Computed values

[LDA] Ba2CaS3 (Immm): directionally averaged hole effective mass (harmonic mean) = 0.522 mₑ
[PBEsol] Rb2Te5 (C2/m), (110) surface, 13.5 Å film: E_vac − E_VBM = 3.66 eV
[PBEsol] La10In3Sb3 (P-62m), neutral Sb interstitial, 32-atom cell, from the pure elements: formation energy = -1.98 eV
[HSE06] rutile germanium dioxide, Pb replacing Ge, 6.25% Pb doping: unit-cell parameter a = 4.447 Å, cell length c = 2.894 Å, ⟨d_NN⟩ (dopant site, 6-fold coordination) = 2.077 Å, relative variation of the volume per atom = 2.862 %
[r²SCAN] CGeSi2 (Pmc21), Pb replacing Si (site 1 of 4), sublattice concentration 1/16: unit-cell parameter a = 3.441 Å, lattice parameter b = 6.190 Å, cell length c = 11.61 Å, ⟨d_NN⟩ (dopant site, 2-fold coordination) = 2.361 Å, relative variation of the volume per atom = 2.865 %
[PBEsol+D3] AlC3In2N3Si3 (P31m) (remark: doubtful: it includes the strain energy of another functional's geometry): mixing enthalpy with respect to P3m1 AlSiCN and P3m1 InSiCN = -11.76 meV/atom
[PBEsol] Sr3Pt7Au2 (C2/m), neutral Pt-on-Au antisite, 36-atom cell, from the pure elements (remark: doubtful: it relaxed to a cell whose proportions differ from the given one's by over 8%): formation energy = -0.02 eV
[PBEsol] Na2Ga2O2SSe (Pm), Li substituting for Na (4-fold site), 1 in 8: calculated maximum gap around the Fermi energy = 2.334 eV, calculated E_gap (HOMO-LUMO) = 2.334 eV
[r²SCAN] WMo2Ru5 (Fmm2), neutral B interstitial, 32-atom cell, from the pure elements: formation energy = 0.08 eV
[HSE06] CuLa2Si2Zn (P-6m2), (11-20) surface, 6.2 Å slab: work function = 3.60 eV
[PBEsol] Hf2NbC3 (P-3m1), (10-10) surface, 8.4 Å film: work function = 3.73 eV
[MACE-MPA-0 (machine-learned potential)] MnRhZr2 (P4/mmm) (remark: without LO-TO splitting): highest Γ-point phonon frequency = 211 cm-1